1. tetragonal scheelite lutetium niobate: PBEsol average volume per atom 12 A^3/atom
2. IrPbKH₆ in #156: mBJ mh* (harmonic average over directions) 2.931 m₀
3. AlZrC₂ in #123: PET-OMat-S (machine-learned potential) (remark: without LO-TO splitting) maximum zone-center phonon frequency (no LO-TO splitting) 659 cm-1
4. In5Al2P4As3 in R3m, +2.4% biaxial strain in the (0001) plane, other dimensions held: PBEsol E_strained − E_unstrained 13.60 meV atom⁻¹, ⟨σ∥⟩ (tension positive) 3.439 GPa
5. Ni₂Ge₃O₈ in #12: r2SCAN max. atomic spin moment ms 1.676 μ_B
6. CdCuHf in #129: SevenNet-l3i5 (machine-learned potential) elastic constant C11 122.0 GPa, elastic constant C12 77.34 GPa, elastic constant C13 76.22 GPa, elastic constant C33 192.5 GPa, elastic constant C44 -17.13 GPa
7. Si₂GeSSe₅ in #156: LDA average volume per atom 21 A^3/atom
8. MgAu2Al in P4/mmm: r2SCAN average volume per atom 17 A^3/atom